Computed values

- amorphous phase of InGaZnO4 (3 K/ps quench), Zn atom (bonded to 4 O; 3.27 Å from the defect) at interstitial H (charge +1; as a hydroxyl; nearest metals Zn at 2.5 Å, In at 2.6 Å, Ga at 2.9 Å, Zn at 2.9 Å and Zn at 3.1 Å): DFT-r2SCAN (remark: not checked against measurements; a learned potential made the glass; includes a lasting rearrangement of the glass; without the cell's charged background, about 0.2 eV higher per unit of positive charge; with the core hole its sign may differ) Zn 1s XPS binding energy shift (initial-state approximation) referenced to the mean of all Zn sites in the defect-free film 0.22 eV, Zn 1s binding energy shift in the initial-state approximation, relative to the same atom without the defect -0.07 eV
- amorphous 1:3:6 indium-gallium-zinc oxide, Zn atom (neighbours O at 1.94, 1.97, 1.99 and 2.02 Å; nearest metal Ga at 2.86 Å; 2.21 Å from the defect) at interstitial H (charge +1; as a hydroxyl; nearest metals Zn at 2.2 Å, Zn at 2.4 Å, Zn at 2.4 Å, Ga at 2.6 Å and Zn at 2.8 Å): DFT-r2SCAN (remark: not checked against measurements; a learned potential made the glass; includes a lasting rearrangement of the glass; without the cell's charged background, about 0.2 eV higher per unit of positive charge; with the core hole its sign may differ) Zn 1s XPS binding energy shift (initial-state approximation) referenced to the mean of all Zn sites in the defect-free film 0.43 eV, Zn 1s binding energy shift in the initial-state approximation, relative to the same atom without the defect 0.41 eV
- amorphous In-Zn oxide (In:Zn = 2:1), Zn atom (bonded to 5 O; 3.28 Å from the defect) at an O vacancy (charge 0; the missing O was bonded to 2 In and 2 Zn; nearest metals In at 1.7 Å, Zn at 2.2 Å, In at 2.4 Å, Zn at 2.6 Å and Zn at 3.3 Å): DFT-r2SCAN (remark: not checked against measurements; a learned potential made the glass; with the core hole its sign may differ) Zn 1s XPS binding energy shift (initial-state approximation) referenced to the mean of all Zn sites in the defect-free film -0.34 eV, Zn 1s binding energy shift in the initial-state approximation, relative to the same atom without the defect 0.13 eV
- amorphous ternary oxide containing indium and zinc in a mole ratio of 1 to 3, Zn atom (bonded to 4 O; 3.77 Å from the defect) at an O vacancy (charge +2; the missing O was bonded to 1 In and 3 Zn; nearest metals Zn at 1.7 Å, In at 2.0 Å, Zn at 2.6 Å, Zn at 3.1 Å and Zn at 3.2 Å): DFT-r2SCAN (remark: not checked against measurements; a learned potential made the glass; without the cell's charged background, about 0.2 eV higher per unit of positive charge; with the core hole its sign may differ) Zn 1s XPS binding energy shift (initial-state approximation) referenced to the mean of all Zn sites in the defect-free film 0.25 eV, Zn 1s binding energy shift in the initial-state approximation, relative to the same atom without the defect 0.23 eV
- amorphous ternary oxide containing indium and zinc in a mole ratio of 1 to 2, Zn atom (neighbours O at 1.90, 1.91 and 1.92 Å; nearest metal Zn at 2.92 Å), defect-free quenched configuration #2: DFT-r2SCAN (remark: not checked against measurements; a learned potential made the glass) Zn 1s XPS binding energy shift (initial-state approximation) referenced to the mean of all Zn sites in the defect-free film 0.76 eV
- amorphous In-Ga-Zn oxide (In:Ga:Zn = 3:1:1), Zn atom (neighbours O at 1.88, 1.96 and 1.97 Å; H at 1.68 Å; nearest metal Zn at 2.88 Å; 1.68 Å from the defect) at an O vacancy holding two H (charge 0; as two H on metals; the missing O was bonded to 3 In; nearest metals In at 2.0 Å, In at 2.2 Å, In at 2.5 Å, Zn at 2.6 Å and In at 3.6 Å): DFT-r2SCAN (remark: not checked against measurements; a learned potential made the glass; with the core hole its sign may differ) Zn 1s XPS binding energy shift (initial-state approximation) referenced to the mean of all Zn sites in the defect-free film 0.11 eV, Zn 1s binding energy shift in the initial-state approximation, relative to the same atom without the defect 0.29 eV
- amorphous 4:2:3 indium-gallium-zinc oxide, Zn atom (neighbours O at 1.94, 1.96 and 2.24 Å; H at 1.61 Å; nearest metal Zn at 2.57 Å; 1.61 Å from the defect) at interstitial H (charge -1; as H on metal; nearest metals Zn at 1.6 Å, Zn at 2.0 Å, Ga at 2.5 Å, In at 3.2 Å and In at 3.2 Å): DFT-r2SCAN (remark: not checked against measurements; a learned potential made the glass; usually not the lowest form at this charge; without the cell's charged background, about 0.2 eV higher per unit of positive charge; with the core hole its sign may differ) Zn 1s XPS binding energy shift (initial-state approximation) referenced to the mean of all Zn sites in the defect-free film 0.30 eV, Zn 1s binding energy shift in the initial-state approximation, relative to the same atom without the defect -0.04 eV
- amorphous 3:1:2 indium-gallium-zinc oxide, Zn atom (bonded to 4 O; 2.43 Å from the defect) at interstitial H (charge +1; as a hydroxyl; nearest metals Zn at 2.4 Å, In at 2.7 Å, In at 2.7 Å, In at 2.7 Å and Ga at 3.4 Å): DFT-r2SCAN (remark: not checked against measurements; a learned potential made the glass; without the cell's charged background, about 0.2 eV higher per unit of positive charge; with the core hole its sign may differ) Zn 1s XPS binding energy shift (initial-state approximation) referenced to the mean of all Zn sites in the defect-free film -0.06 eV, Zn 1s binding energy shift in the initial-state approximation, relative to the same atom without the defect 0.27 eV
- amorphous ternary oxide containing indium and zinc in a mole ratio of 5 to 1, Zn atom (neighbours O at 2.01, 2.09 and 2.13 Å; H at 1.76 and 1.85 Å; nearest metal Zn at 2.88 Å; 1.74 Å from the defect) at an O vacancy holding two H (charge 0; as two H on metals; the missing O was bonded to 4 In and 1 Zn; nearest metals Zn at 1.7 Å, In at 2.4 Å, In at 2.6 Å, In at 2.7 Å and In at 2.7 Å): DFT-r2SCAN (remark: not checked against measurements; a learned potential made the glass; with the core hole its sign may differ) Zn 1s XPS binding energy shift (initial-state approximation) referenced to the mean of all Zn sites in the defect-free film 0.78 eV, Zn 1s binding energy shift in the initial-state approximation, relative to the same atom without the defect 0.84 eV
- amorphous Ga-Zn oxide (Ga:Zn = 1:1), Zn atom (neighbours O at 1.92, 1.95 and 1.96 Å; H at 1.63 Å; nearest metal Zn at 2.99 Å; 1.63 Å from the defect) at an O vacancy holding two H (charge +2; as one H on metal and a hydroxyl; the missing O was bonded to 2 Ga and 1 Zn; nearest metals Ga at 1.7 Å, Ga at 2.1 Å, Zn at 2.2 Å, Zn at 3.3 Å and Zn at 3.5 Å): DFT-r2SCAN (remark: not checked against measurements; a learned potential made the glass; without the cell's charged background, about 0.2 eV higher per unit of positive charge; with the core hole its sign may differ) Zn 1s XPS binding energy shift (initial-state approximation) referenced to the mean of all Zn sites in the defect-free film 0.83 eV, Zn 1s binding energy shift in the initial-state approximation, relative to the same atom without the defect 0.74 eV
- amorphous 1:2:1 indium-gallium-zinc oxide, Zn atom (bonded to 4 O; 2.70 Å from the defect) at an O vacancy (charge +2; the missing O was bonded to 3 Ga; nearest metals Ga at 2.0 Å, Ga at 2.1 Å, Ga at 2.2 Å, Zn at 2.7 Å and Zn at 3.1 Å): DFT-r2SCAN (remark: not checked against measurements; a learned potential made the glass; without the cell's charged background, about 0.2 eV higher per unit of positive charge; with the core hole its sign may differ) Zn 1s XPS binding energy shift (initial-state approximation) referenced to the mean of all Zn sites in the defect-free film -0.11 eV, Zn 1s binding energy shift in the initial-state approximation, relative to the same atom without the defect -0.03 eV
- amorphous 1:1:4 indium-gallium-zinc oxide, Zn atom (bonded to 4 O; 3.75 Å from the defect) at interstitial H (charge -1; as H on metal; nearest metals Ga at 1.6 Å, In at 2.2 Å, Zn at 2.5 Å, In at 3.4 Å and Ga at 3.5 Å): DFT-r2SCAN (remark: not checked against measurements; a learned potential made the glass; usually not the lowest form at this charge; includes a lasting rearrangement of the glass; without the cell's charged background, about 0.2 eV higher per unit of positive charge; with the core hole its sign may differ) Zn 1s XPS binding energy shift (initial-state approximation) referenced to the mean of all Zn sites in the defect-free film -0.17 eV, Zn 1s binding energy shift in the initial-state approximation, relative to the same atom without the defect 0.05 eV
- amorphous ternary oxide containing gallium and zinc in a mole ratio of 1 to 5, Zn atom (with a share of the trapped electrons; neighbours O at 1.97, 1.97 and 2.01 Å; nearest metal Zn at 2.51 Å; 5.08 Å from the defect) at an O vacancy holding one H (charge -1; as H on metal; the missing O was bonded to 4 Zn; nearest metals Zn at 1.8 Å, Zn at 1.8 Å, Zn at 2.2 Å, Zn at 2.7 Å and Zn at 3.3 Å): DFT-r2SCAN (remark: not checked against measurements; a learned potential made the glass; metals trap two of the electrons, and in HSE06 such forms are almost never as stable as charge +1; without the cell's charged background, about 0.2 eV higher per unit of positive charge; with the core hole its sign may differ) Zn 1s XPS binding energy shift (initial-state approximation) referenced to the mean of all Zn sites in the defect-free film 0.13 eV, Zn 1s binding energy shift in the initial-state approximation, relative to the same atom without the defect 0.58 eV
- amorphous In-Ga-Zn oxide (In:Ga:Zn = 5:1:3), Zn atom (bonded to 4 O; to 5 O without the defect; 2.51 Å from the defect) at an O vacancy (charge +2; the missing O was bonded to 2 In, 1 Ga and 1 Zn; nearest metals In at 2.3 Å, In at 2.3 Å, Zn at 2.5 Å, Ga at 2.9 Å and In at 3.3 Å): DFT-r2SCAN (remark: not checked against measurements; a learned potential made the glass; the structure isn't a minimum in HSE06; includes a lasting rearrangement of the glass; without the cell's charged background, about 0.2 eV higher per unit of positive charge; with the core hole its sign may differ) Zn 1s XPS binding energy shift (initial-state approximation) referenced to the mean of all Zn sites in the defect-free film 0.42 eV, Zn 1s binding energy shift in the initial-state approximation, relative to the same atom without the defect 0.39 eV
- amorphous Ga-Zn oxide (Ga:Zn = 1:2), Zn atom (with a share of the trapped electrons; neighbours O at 1.96, 2.07 and 2.13 Å; nearest metal Zn at 2.36 Å; 4.11 Å from the defect) at interstitial H (charge -1; as a hydroxyl; nearest metals Zn at 2.4 Å, Ga at 2.4 Å, Zn at 2.4 Å, Zn at 2.7 Å and Zn at 2.7 Å): DFT-r2SCAN (remark: not checked against measurements; a learned potential made the glass; metals trap two of the electrons, and in HSE06 such forms are almost never as stable as charge +1; without the cell's charged background, about 0.2 eV higher per unit of positive charge; with the core hole its sign may differ) Zn 1s XPS binding energy shift (initial-state approximation) referenced to the mean of all Zn sites in the defect-free film 0.53 eV, Zn 1s binding energy shift in the initial-state approximation, relative to the same atom without the defect 0.38 eV
- amorphous ternary oxide containing indium and zinc in a mole ratio of 1 to 1, Zn atom (bonded to 4 O; 3.77 Å from the defect) at interstitial H (charge -1; as H on metal; nearest metals Zn at 1.6 Å, In at 1.9 Å, Zn at 2.4 Å, Zn at 2.7 Å and In at 2.8 Å): DFT-r2SCAN (remark: not checked against measurements; a learned potential made the glass; usually not the lowest form at this charge; without the cell's charged background, about 0.2 eV higher per unit of positive charge; with the core hole its sign may differ) Zn 1s XPS binding energy shift (initial-state approximation) referenced to the mean of all Zn sites in the defect-free film 0.25 eV, Zn 1s binding energy shift in the initial-state approximation, relative to the same atom without the defect 0.25 eV
- amorphous ternary oxide containing indium and zinc in a mole ratio of 1 to 5, Zn atom (bonded to 4 O; 2.70 Å from the defect) at interstitial H (charge +1; as a hydroxyl; nearest metals Zn at 2.5 Å, Zn at 2.5 Å, Zn at 2.6 Å, Zn at 2.7 Å and Zn at 2.8 Å): DFT-r2SCAN (remark: not checked against measurements; a learned potential made the glass; includes a lasting rearrangement of the glass; without the cell's charged background, about 0.2 eV higher per unit of positive charge; with the core hole its sign may differ) Zn 1s XPS binding energy shift (initial-state approximation) referenced to the mean of all Zn sites in the defect-free film 0.72 eV, Zn 1s binding energy shift in the initial-state approximation, relative to the same atom without the defect 0.18 eV
- amorphous 5:1:6 indium-gallium-zinc oxide, Zn atom (neighbours O at 1.94, 1.97, 1.97 and 2.10 Å; nearest metal In at 3.05 Å; 2.45 Å from the defect) at interstitial H (charge +1; as a hydroxyl; nearest metals Zn at 2.3 Å, Zn at 2.5 Å, In at 2.5 Å, In at 2.7 Å and In at 2.9 Å): DFT-r2SCAN (remark: not checked against measurements; a learned potential made the glass; without the cell's charged background, about 0.2 eV higher per unit of positive charge; with the core hole its sign may differ) Zn 1s XPS binding energy shift (initial-state approximation) referenced to the mean of all Zn sites in the defect-free film 0.55 eV, Zn 1s binding energy shift in the initial-state approximation, relative to the same atom without the defect 0.36 eV
- amorphous 1:1:2 indium-gallium-zinc oxide, Zn atom (bonded to 4 O; 2.94 Å from the defect) at interstitial H (charge +1; as a hydroxyl; nearest metals Zn at 2.5 Å, Zn at 2.6 Å, In at 2.8 Å, Zn at 2.8 Å and Zn at 2.9 Å): DFT-r2SCAN (remark: not checked against measurements; a learned potential made the glass; without the cell's charged background, about 0.2 eV higher per unit of positive charge; with the core hole its sign may differ) Zn 1s XPS binding energy shift (initial-state approximation) referenced to the mean of all Zn sites in the defect-free film -0.14 eV, Zn 1s binding energy shift in the initial-state approximation, relative to the same atom without the defect 0.07 eV
- amorphous In-Ga-Zn oxide (In:Ga:Zn = 2:1:1), Zn atom (bonded to 4 O; 3.78 Å from the defect) at an O vacancy (charge 0; the missing O was bonded to 1 In, 1 Ga and 2 Zn; nearest metals In at 1.5 Å, Ga at 1.8 Å, Zn at 1.8 Å, Zn at 2.8 Å and Ga at 3.7 Å): DFT-r2SCAN (remark: not checked against measurements; a learned potential made the glass; with the core hole its sign may differ) Zn 1s XPS binding energy shift (initial-state approximation) referenced to the mean of all Zn sites in the defect-free film -0.15 eV, Zn 1s binding energy shift in the initial-state approximation, relative to the same atom without the defect -0.13 eV
- amorphous 3:2:1 indium-gallium-zinc oxide, Zn atom (bonded to 5 O; 3.82 Å from the defect) at an O vacancy (charge +2; the missing O was bonded to 3 In and 1 Ga; nearest metals In at 2.1 Å, In at 2.5 Å, In at 2.5 Å, Ga at 2.8 Å and Ga at 3.7 Å): DFT-r2SCAN (remark: not checked against measurements; a learned potential made the glass; without the cell's charged background, about 0.2 eV higher per unit of positive charge; with the core hole its sign may differ) Zn 1s XPS binding energy shift (initial-state approximation) referenced to the mean of all Zn sites in the defect-free film -0.05 eV, Zn 1s binding energy shift in the initial-state approximation, relative to the same atom without the defect 0.03 eV
- amorphous In-Ga-Zn oxide (In:Ga:Zn = 1:3:2), Zn atom (bonded to 4 O; 3.84 Å from the defect) at interstitial H (charge -1; as a hydroxyl; nearest metals Ga at 2.4 Å, Zn at 2.6 Å, In at 3.0 Å, Ga at 3.1 Å and Zn at 3.3 Å): DFT-r2SCAN (remark: not checked against measurements; a learned potential made the glass; metals trap two of the electrons, and in HSE06 such forms are almost never as stable as charge +1; includes a lasting rearrangement of the glass; without the cell's charged background, about 0.2 eV higher per unit of positive charge; with the core hole its sign may differ) Zn 1s XPS binding energy shift (initial-state approximation) referenced to the mean of all Zn sites in the defect-free film -0.17 eV, Zn 1s binding energy shift in the initial-state approximation, relative to the same atom without the defect 0.16 eV
- amorphous 2:1:2 indium-gallium-zinc oxide, Zn atom (neighbours O at 1.97, 2.01, 2.03 and 2.10 Å; H at 1.83 Å; nearest metal Zn at 2.85 Å; 1.83 Å from the defect) at interstitial H (charge -1; as H on metal; nearest metals Zn at 1.8 Å, In at 1.9 Å, Zn at 2.4 Å, In at 3.3 Å and Zn at 3.4 Å): DFT-r2SCAN (remark: not checked against measurements; a learned potential made the glass; usually not the lowest form at this charge; without the cell's charged background, about 0.2 eV higher per unit of positive charge; with the core hole its sign may differ) Zn 1s XPS binding energy shift (initial-state approximation) referenced to the mean of all Zn sites in the defect-free film -0.30 eV, Zn 1s binding energy shift in the initial-state approximation, relative to the same atom without the defect -0.15 eV